Simulation summary

According to r²SCAN-D4//ωB97X-D3(BJ), the gas-phase dissociative electron attachment e⁻ + AlMeF2 → AlF2⁻ + CH3 (remark: not checked against measurements) has a 0 K thermochemical limit for the reaction of 1.57 eV.
At the B2GP-PLYP-D3(BJ)//ωB97X-D3(BJ) level, the gas-phase EI fragmentation pathway PtBr(CO)2 + e⁻ → [PtBr(CO)]⁺ + CO + 2e⁻ (remark: not checked against measurements) shows a 0 K thermochemical limit for the reaction of 10.69 eV.
At the ωB97M-V//ωB97X-D3(BJ) level, the gas-phase EI fragmentation pathway Ir(CO)3(NO) + e⁻ → [Ir(CO)3]⁺ + NO + 2e⁻ (remark: not checked against measurements; far from the other functionals) shows a 0 K thermochemical limit for the reaction of 9.27 eV.
According to B2GP-PLYP-D3(BJ)//ωB97X-D3(BJ), the gas-phase dissociative ionization e⁻ + TiCpH3 → TiCpH2⁺ (rearranged) + H + 2 e⁻ (remark: not checked against measurements) has a 0 K thermochemical limit for the reaction of 8.73 eV.
At the PBE0-D3(BJ)//ωB97X-D3(BJ) level, dissociative attachment of an electron to an isolated P(SH) molecule yielding SH⁻ and atomic P (remark: not checked against measurements; a ground state's spin is unsure) shows a 0 K thermochemical limit for the reaction of 0.67 eV.
At the B2GP-PLYP-D3(BJ)//ωB97X-D3(BJ) level, the gas-phase dissociative electron attachment e⁻ + SbMe2(SMe) → SbMe(SMe)⁻ + CH3 (remark: not checked against measurements) shows a 0 K thermochemical limit for the reaction of 1.08 eV.
At the PBE0-D3(BJ)//ωB97X-D3(BJ) level, the gas-phase dissociative electron attachment e⁻ + TaCl(OEt) → Ta(OEt)⁻ + Cl (remark: not checked against measurements; a ground state's spin is unsure) shows a 0 K thermochemical limit for the reaction of 5.01 eV.
According to r²SCAN-D4//ωB97X-D3(BJ), the gas-phase ion-pair formation e⁻ + InH2(iPr) → InH(iPr)⁺ + H⁻ + e⁻ (remark: not checked against measurements) has a 0 K thermochemical limit for the reaction of 8.28 eV.
At the PBE0-D3(BJ)//ωB97X-D3(BJ) level, the gas-phase EI fragmentation pathway W(CO)3(N2) + e⁻ → [W(CO)3]⁺ + N2 + 2e⁻ (remark: not checked against measurements) shows a 0 K thermochemical limit for the reaction of 9.24 eV.
According to B2GP-PLYP-D3(BJ)//ωB97X-D3(BJ), the gas-phase electron-impact dissociative ionization e + CuCl(N2) → Cu(N2)⁺ + Cl + 2e (remark: not checked against measurements) has a 0 K thermochemical limit for the reaction of 11.57 eV.
At the ωB97M-V//ωB97X-D3(BJ) level, the gas-phase dissociative ionization e⁻ + ZnEt(iPr) → ZnEt + iPr⁺ + 2 e⁻ (remark: not checked against measurements) shows a 0 K thermochemical limit for the reaction of 9.83 eV.
At the r²SCAN-D4//ωB97X-D3(BJ) level, dissociative electron attachment to gas-phase CoF2 yielding F⁻ and CoF (remark: not checked against measurements; a ground state's spin is unsure) shows a 0 K thermochemical limit for the reaction of 2.03 eV.
At the B2GP-PLYP-D3(BJ)//ωB97X-D3(BJ) level, the gas-phase DEA pathway of Ni(OAc)2 with Ni(OAc)⁻ as the ionic fragment and OAc as the neutral fragment (remark: not checked against measurements; a ground state's spin is unsure) shows a 0 K thermochemical limit for the reaction of 2.97 eV.
According to CCSD(T)//ωB97X-D3(BJ), the gas-phase dissociative ionization e⁻ + RhMe → Rh⁺ + CH3 + 2 e⁻ (remark: not checked against measurements; a ground state's spin is unsure; an atom's spin-orbit lowering may be too small) has a 0 K thermochemical limit for the reaction of 9.80 eV.
According to PBE0-D3(BJ)//ωB97X-D3(BJ), the gas-phase ion-pair formation e⁻ + GaMe2(NiPr2) → GaMe(NiPr2)⁺ + CH3⁻ + e⁻ (remark: not checked against measurements) has a 0 K thermochemical limit for the reaction of 8.67 eV.
According to ωB97M-V//ωB97X-D3(BJ), the gas-phase dissociative ionization e⁻ + Si(NH2)(OMe)2 → Si(NH2)(OMe) + OCH3⁺ (rearranged) + 2 e⁻ (remark: not checked against measurements) has a 0 K thermochemical limit for the reaction of 9.76 eV.
According to CCSD(T)//ωB97X-D3(BJ), the gas-phase dissociative electron attachment e⁻ + SbH2(NEtMe) → SbH(NEtMe) + H⁻ (remark: not checked against measurements) has a 0 K thermochemical limit for the reaction of 1.92 eV.
At the CCSD(T)//ωB97X-D3(BJ) level, the gas-phase ion-pair formation e⁻ + MnCp → Mn⁺ + Cp⁻ + e⁻ (remark: not checked against measurements) shows a 0 K thermochemical limit for the reaction of 8.12 eV.
According to ωB97M-V//ωB97X-D3(BJ), the gas-phase dissociative ionization e⁻ + Hf(NCO)3 → Hf(NCO)2 + NCO⁺ + 2 e⁻ (remark: not checked against measurements) has a 0 K thermochemical limit for the reaction of 16.86 eV.
At the r²SCAN-D4//ωB97X-D3(BJ) level, the gas-phase ion-pair formation e⁻ + Hf(SiMe3)(OMe)3 → Hf(SiMe3)(OMe)2⁺ + OCH3⁻ + e⁻ (remark: not checked against measurements) shows a 0 K thermochemical limit for the reaction of 9.52 eV.
At the ωB97M-V//ωB97X-D3(BJ) level, the gas-phase dissociative ionization e⁻ + Pt(CO)4 → Pt(CO)3⁺ + CO + 2 e⁻ (remark: not checked against measurements; far from the other functionals) shows a 0 K thermochemical limit for the reaction of 8.98 eV.
At the ωB97M-V//ωB97X-D3(BJ) level, the gas-phase ion-pair formation e⁻ + TaCl4(OSiMe3) → TaCl3(OSiMe3)⁺ + Cl⁻ + e⁻ (remark: not checked against measurements) shows a 0 K thermochemical limit for the reaction of 6.55 eV.
At the ωB97M-V//ωB97X-D3(BJ) level, the gas-phase dissociative ionization e⁻ + BMeCl2 → BMeCl + Cl⁺ + 2 e⁻ (remark: not checked against measurements) shows a 0 K thermochemical limit for the reaction of 18.28 eV.
According to ωB97M-V//ωB97X-D3(BJ), the gas-phase dissociative ionization e⁻ + GeH2(SMe2) → GeH(SMe2) + H⁺ + 2 e⁻ (remark: not checked against measurements) has a 0 K thermochemical limit for the reaction of 16.43 eV.
According to CCSD(T)//ωB97X-D3(BJ), the gas-phase DEA pathway of Ru(CO)(NH3) with Ru(CO)⁻ as the ionic fragment and NH3 as the neutral fragment (remark: not checked against measurements; spin-contaminated) has a 0 K thermochemical limit for the reaction of -0.06 eV.
At the PBE0-D3(BJ)//ωB97X-D3(BJ) level, the gas-phase dissociative electron attachment e⁻ + PHMe2 → PHMe⁻ + CH3 (remark: not checked against measurements) shows a 0 K thermochemical limit for the reaction of 2.24 eV.
At the r²SCAN-D4//ωB97X-D3(BJ) level, dissociative ionization of gaseous LuF by electron impact to form Lu⁺ + F + 2 e⁻ (remark: not checked against measurements) shows a 0 K thermochemical limit for the reaction of 13.10 eV.
At the PBE0-D3(BJ)//ωB97X-D3(BJ) level, the gas-phase electron-impact dissociative ionization e + CFBr2 → CBr2⁺ + F + 2e (remark: not checked against measurements) shows a 0 K thermochemical limit for the reaction of 13.00 eV.
According to B2GP-PLYP-D3(BJ)//ωB97X-D3(BJ), the gas-phase EI fragmentation pathway C3F3 + e⁻ → [CF2]⁺ + C2F + 2e⁻ (parent molecule: trifluoropropargyl radical) (remark: not checked against measurements) has a 0 K thermochemical limit for the reaction of 15.35 eV.
According to CCSD(T)//ωB97X-D3(BJ), the polar dissociation of an isolated CoCl(OH) molecule to CoCl⁺ and OH⁻ by electron impact (remark: not checked against measurements) has a 0 K thermochemical limit for the reaction of 11.18 eV.
At the PBE0-D3(BJ)//ωB97X-D3(BJ) level, the gas-phase electron-impact dissociative ionization e + Si(SiCl3)Cl2 → Si(SiCl3)Cl⁺ + Cl + 2e (remark: not checked against measurements) shows a 0 K thermochemical limit for the reaction of 11.96 eV.
At the CCSD(T)//ωB97X-D3(BJ) level, the IrOCl⁻ + Cl dissociation channel of electron attachment to an isolated IrOCl2 molecule (remark: not checked against measurements; some of this molecule's thresholds have a large triples correction; a ground state's spin is unsure) shows a 0 K thermochemical limit for the reaction of 0.17 eV.